Simulation summary

| formula | case | theory | shortest Ti-Co bond length between adsorbate and surface [Å] |
|---|---|---|---|
| TiF4(ads) on clean Co(0001) | coverage 1.19 per nm², intact | vdW-DF2 | 2.48 |